Q: What does rev-vdW-DF2 give for the reaction MoO3* → MoO2* + O* on Mo(111) (remark: this method puts whole depositions too far uphill)?
A: The reaction energy with each species adsorbed separately is 0.24 eV.

Task: estimate the optB88-vdW//rev-vdW-DF2 result for the H-transfer step from adsorbed CH3CO to the Ru(10-15) surface, CH3CO* → CH2CO* + H* (remark: not checked against measurements).
Answer: reaction energy with each species adsorbed separately -0.20 eV

Task: estimate the rev-vdW-DF2//r2SCAN+rVV10 result for the reaction MoOCl4 → MoOCl4* (with its Mo=O added across a bond of the surface's Si, which opens) on amorphous SiO2 after drying, with exposed, strained Si and a free OH coverage of 1.4 per nm² (1.45 nm² periodic slab model) (remark: not checked against measurements; one patch of a glass that a learned potential made; the slab has a lower form).
Answer: reaction energy to the adsorbed products, relative to the separated reactants -1.38 eV

Q: What does r2SCAN+rVV10//rev-vdW-DF2 give for the reaction RhO(cod)* → Rh(cod)* + O* on Rh(111) (cod: 1,5-cyclooctadiene) (remark: this method puts whole depositions too far uphill; the slab's lower magnetic state isn't used)?
A: The reaction energy with each species adsorbed separately is -0.12 eV.